Computed values

Crystal  Symmetry  System  Functional  Result
tetragonal sodium aluminate  #122  -  HISS  computed E_g^dir 7.106 eV
Ta10MoW  C2/m  +1.5% biaxial strain in the (001) plane  r²SCAN  lattice parameter a 5.795 angstrom; lattice constant b 9.362 angstrom; c lattice constant 8.392 angstrom; crystal density 16.23 g/cm³; ⟨d_NN⟩ 2.774 angstrom; distance from molybdenum to the closest atom in its first coordination shell 2.747 angstrom
hexagonal TiCuGe  #189  -  PBEsol  formation energy -0.47 eV atom⁻¹
monoclinic Hg3S2Se  #15  on the lattice of Pb3S2Se  r²SCAN  ⟨d_NN⟩ 2.462 angstrom; ⟨d_NN⟩ (Hg site, 6-fold coordination) 3.107 angstrom